Formula & Space group & Theory & Interband ε2 (0.5 eV) & Interband ε2 (0.75 eV) & Interband ε2 (1 eV) & Interband ε2 (1.25 eV) & Interband ε2 (1.5 eV) & Interband ε2 (2 eV) \\
\hline
MgAu6Ga & P4/mmm & r2SCAN & 106 & 37 & 18 & 9.9 & 7.4 & 9.6 \\
BaIn2Sb & P4mm, no. 99 & r²SCAN+rVV10 & 0.00 & 0.46 & 8.5 & 18 & 18 & 16 \\